{"compound": "tetragonal Ni4Cr(001) slab", "space_group": "I4/m", "system": "6.9 Å thin film", "method": "GGA-PBEsol", "net magnetic moment [μB/atom]": 0.26}
{"compound": "monoclinic RhMnCl6", "space_group": "C2", "system": "two-dimensional (2D) nanosheet, thickness of 2 layers", "method": "HSE", "net magnetic moment [μB/atom]": 0.50}
{"compound": "triclinic Au3CuNi2Pt6Co4", "space_group": "P1", "method": "GGA-PBEsol", "net magnetic moment [μB/atom]": 0.63}
{"compound": "monoclinic Zr2Fe2CSi2(100) slab", "space_group": "C2/m", "system": "11.9 Å thin film", "method": "r²SCAN", "remark": "doubtful", "net magnetic moment [μB/atom]": 0.20}
{"compound": "B19 AuTi(100) slab", "space_group": "Pmma", "system": "4.6 Å thin film", "method": "PBEsol+SOC", "net magnetic moment [μB/atom]": 0.68}
{"compound": "orthorhombic NiCo4(010) slab", "space_group": "Immm", "system": "7.0 Å thin film", "method": "rVV10", "net magnetic moment [μB/atom]": 1.49}
{"compound": "GdSn2", "space_group": "Cmcm", "system": "(010) surface, 8.1 Å film", "method": "WC", "net magnetic moment [μB/atom]": 2.38}
{"compound": "MgCoO3", "space_group": "R-3", "system": "(0001) surface, 18.0 Å film", "method": "HSE", "net magnetic moment [μB/atom]": 0.20}
{"compound": "CoOsF6", "space_group": "R-3", "method": "r2SCAN+rVV10", "net magnetic moment [μB/atom]": 0.62}
{"compound": "tetragonal Al3CuCo2(110) slab", "space_group": "P4/mmm", "system": "4.0 Å thin film", "method": "HSE", "net magnetic moment [μB/atom]": 0.54}
{"compound": "chromium trichloride", "system": "two-dimensional (2D) nanosheet", "method": "SOGGA", "net magnetic moment [μB/atom]": 0.75}
{"compound": "cubic PtEuGe", "space_group": "P2_13", "method": "GGA-PBEsol", "net magnetic moment [μB/atom]": 2.31}